Σ5 (310)[001] symmetric tilt grain boundary in CsCl-type RhAl by RPBE (remark: not checked against measurements) -> specific grain boundary energy 1.284 J m-2
Σ75 (7-51)[11-2] symmetric tilt grain boundary in rock-salt MgO by DFT-HSE06 (remark: not checked against measurements) -> specific grain boundary energy 2.214 J m-2
the asymmetric 52.2° grain boundary (5 -11 3)/(-5 -9 7) (Σ31) in fcc Cu by DFT-r2SCAN (remark: not checked against measurements) -> interfacial energy of the grain boundary 0.79 J m-2
Σ11 (332) [1-10] symmetric tilt boundary of face-centered cubic iridium by DFT-PBEsol (remark: the same calculation in r2SCAN missed its lab check) -> specific grain boundary energy 1.554 J m-2
asymmetric Σ3 [1-10] tilt boundary of a (110)/(114) bicrystal of bcc W by DFT-r2SCAN (remark: this method missed its lab check) -> interfacial energy of the grain boundary 2.157 J m-2, interfacial excess volume per unit area 0.26 Å
Sigma 17 (223)[1-10] symmetrical tilt GB in ZrN with the NaCl structure by RPBE (remark: not checked against measurements) -> specific grain boundary energy 1.851 J m-2
the Σ13 (431)[-111] symmetric tilt grain boundary in fcc Al by DFT-PBEsol (remark: the same calculation in r2SCAN missed its lab check) -> specific grain boundary energy 0.532 J m-2
Nb (bcc) Sigma 11 CSL grain boundary (symmetric tilt, plane (332), rotation axis [1-10]) by RPBE (remark: the same calculation in r2SCAN missed its lab check) -> specific grain boundary energy 1.048 J m-2
Σ13 (510)[001] symmetric tilt grain boundary in rock-salt TiN by RPBE (remark: not checked against measurements) -> specific grain boundary energy 1.634 J m-2
the (33-64)[1-100] symmetric tilt grain boundary in hcp Ru by DFT-r2SCAN (remark: this method missed its lab check; a lower structure may exist; may depend on the cell's size) -> interfacial energy of the grain boundary 2.14 J m-2, interfacial excess volume per unit area 0.24 Å
Σ11 (332)[1-10] symmetric tilt grain boundary in rock-salt TaC by RPBE (remark: not checked against measurements; a lower structure may exist) -> specific grain boundary energy 1.899 J m-2
the asymmetric 103° grain boundary (1 3 -3)/(2 0 -3) in C54 TiSi2, with a the shortest axis and c the longest by DFT-r2SCAN (remark: not checked against measurements) -> interfacial energy of the grain boundary 1.09 J m-2
asymmetric 61.9° grain boundary (1 -5 5)/(-7 -1 1) (Σ17) in A15 Mo3Al by RPBE (remark: not checked against measurements; may depend on the cell's size) -> interfacial energy of the grain boundary 1.86 J m-2
Σ31 (7-32)[11-2] symmetric tilt grain boundary in CsCl-type NiAl by DFT-r2SCAN (remark: not checked against measurements; a lower structure may exist) -> interfacial energy of the grain boundary 1.281 J m-2, interfacial excess volume per unit area 0.34 Å
Σ37 (43-70) twin boundary in WC-type TaN by DFT-PBEsol (remark: not checked against measurements) -> specific grain boundary energy 2.179 J m-2
the (401)[010] symmetric tilt grain boundary in rutile TiO2 by DFT-r2SCAN (remark: not checked against measurements; may depend on the cell's size; a lower structure may exist; the boundary is a wide layer) -> specific grain boundary energy 1.057 J m-2, grain boundary excess volume per unit area 0.52 Å
the (31-43) twin boundary in WC-type WC by RPBE (remark: not checked against measurements) -> specific grain boundary energy 3.313 J m-2
Σ29 (423)[11-2] symmetric tilt grain boundary in fluorite NiSi2 by RPBE (remark: not checked against measurements) -> specific grain boundary energy 0.879 J m-2
the Σ13 (111) twist grain boundary in diamond-cubic Si by DFT-HSE06 (remark: not checked against measurements) -> specific grain boundary energy 0.607 J m-2
Σ57 (445)[1-10] symmetric tilt grain boundary in CsCl-type IrAl by RPBE (remark: not checked against measurements) -> specific grain boundary energy 1.412 J m-2
asymmetric 48.2° grain boundary (5 -7 1)/(-1 -1 1) (Σ15) in bcc Mo by DFT-PBEsol (remark: not checked against measurements) -> interfacial energy of the grain boundary 2.11 J m-2
asymmetric 88° (9 2 -1)/(-4 3 -19) GB in C11b-MoSi2 by RPBE (remark: not checked against measurements) -> interfacial energy of the grain boundary 2.01 J m-2
the (321) twin boundary in β-Sn by RPBE (remark: the same calculation in r2SCAN missed its lab check; the boundary is a wide layer; sensitive to the k-points) -> specific grain boundary energy 0.162 J m-2
Σ33 [1-10] symmetrical tilt boundary on the (225) plane in b.c.c. tantalum by DFT-PBEsol (remark: the same calculation in r2SCAN missed its lab check; may depend on the cell's size) -> specific grain boundary energy 1.063 J m-2